First-principles data

Calculations on Ga3BP4 (Amm2) with PET-MAD-S 1.6 (machine-learned potential) yield a Debye temperature from elastic constants of 506.2 K.

With LDA, we obtain for Sr2PBr (I41/amd) a Debye temperature from elastic constants of 264.7 K.

With vdW-DF, we obtain for GaAuBi2 (R3m) a Debye temperature from elastic constants of 72.74 K.

With PBEsol, we obtain for LiZn2AlO4 (I-42m) a Debye temperature from elastic constants of 492.1 K.

Calculations on NaLiSn2Br6 (R3) with PBEsol yield a Debye temperature from elastic constants of 119.7 K.

With PBEsol, we obtain for Pd3NaAg2O6 (P2/m) a Debye temperature from elastic constants of 219.7 K.

Calculations on Ir2PtCuAl4 (C222) with HSE06 yield a Debye temperature from elastic constants of 410.5 K.

Calculations on Bi2S2Se (Immm) with LDA yield a Debye temperature from elastic constants of 160.4 K.

Calculations on WPt (Amm2) with PBEsol yield a Debye temperature from elastic constants of 359.9 K.

Calculations on RbZn2BO3Cl2 (R32) with PBEsol yield a Debye temperature from elastic constants of 261.9 K.

With PBEsol, we obtain for Ba3La (I4/mmm) a Debye temperature from elastic constants of 121.0 K.

With PBEsol, we obtain for BaSr3Hg4In4 (Pm) a Debye temperature from elastic constants of 182.7 K.

With PBEsol, we obtain for K6OPo2 (P-3m1) a Debye temperature from elastic constants of 169.9 K.

With PBEsol, we obtain for K2GaInO4 (P2/m) a Debye temperature from elastic constants of 457.8 K.

With PBEsol, we obtain for SrMg2As2 (C2/m) a Debye temperature from elastic constants of 351.7 K.

Calculations on ScSn2 (Cmcm) with LDA yield a Debye temperature from elastic constants of 300.6 K.